DFT results

LaNiGa2 in Cmmm | r²SCAN | wavenumber shift per unit pressure of the highest-lying mode 4.5 cm-1/GPa | Gruneisen parameter of the highest phonon mode 1.68 | min. Grüneisen γ (modes ≥ 50 cm-1) 1.1 | B 90 GPa
Ca2ZnSbAs in P21/m, at 300 K | r2SCAN+rVV10 | κ_lat (a axis) 1.7 W/mK | lattice contribution to the b-axis thermal conductivity 3.4 W/mK | c-axis lattice thermal conductivity 1.2 W/mK